Calculated properties

bare NiAl(110), I atom (bonded to 2 Ni of the surface; one of 2 alike) of intact adsorbed SiH2I2, coverage 1.08 per nm²
functional: RPBE ΔSCF on r2SCAN+rVV10 geometries
remark: its lab check passed, but had no case like this; partly dissociated, with a bond stretched by over 18%
core-level I 3d5/2 binding energy (from the Fermi level, calibrated to one measured line): 620.06 eV